First-principles data

Al4 Co5 (space group I4/mmm), (001)-plane biaxial strain: -4.5%, cell clamped out of plane
functional: MACE-MPA-0 (machine-learned potential)
energy difference ΔE with respect to the unstrained lattice: 58.18 meV/atom
mean biaxial stress (tension positive): -19.39 GPa

B8 BaO, (10$\bar{1}$0)-plane biaxial strain: -3%, cell clamped out of plane
functional: PBEsol
computed band gap: 2.26 eV
measured: unstrained BaO (rocksalt, Fm-3m): band gap = 4.0 eV

As1 Au1 O2 Ti4 (space group P$\bar{6}$m2)
functional: r²SCAN
average DOS within approximately ±0.2 eV of the Fermi level: 0.445 states/eV per atom

La1 Mn2 N1 Si2 (space group Cmmm), [100] axis strained by +1%, remaining dimensions unchanged
functional: MACE-MPA-0 (machine-learned potential)
energy difference ΔE with respect to the unstrained lattice: 1.239 meV/atom
uniaxial normal stress (compression negative): 2.738 GPa

Bi1 O6 Ru2 (space group P$\bar{3}$1m), (0001)-plane biaxial strain: +3%, cell clamped out of plane
functional: OFR2
energy difference ΔE with respect to the unstrained lattice: 26.14 meV/atom
mean biaxial stress (tension positive): 10.83 GPa

C$_6$H$_8$N$_2$O$_4$S (space group P2$_1$/m)
functional: rVV10
V/N: 10.2 Å^3/atom

Ga7 Pd2 Y3 (space group R$\bar{3}$m)
functional: MACE-MPA-0 (machine-learned potential)
remark: without LO-TO splitting
highest optical phonon frequency at Γ: 223 cm^-1

C6 F8 O4 (space group P$\bar{1}$), under 3 GPa
functional: DD-r2SCANH
computed band gap: 6.85 eV

InAlWO6 (space group P-31c), -1.2% biaxial strain in the (11-20) plane
functional: r²SCAN
remark: doubtful
hole effective mass (harmonic mean over directions): 1.687 m₀

Ca1 O6 S1 Zr1 (space group P312)
functional: PBEsol
incompressibility: 115 GPa

Al5 Co1 Cu2 Ni1 Ru1 (space group Amm2), -1.2% uniaxial deformation along [001]
functional: PBEsol
V/N: 12.3 Å^3/atom

S3 Se2 Sn3 Te1 (space group P3m1)
functional: rev-vdW-DF2
V/N: 25.5 Å^3/atom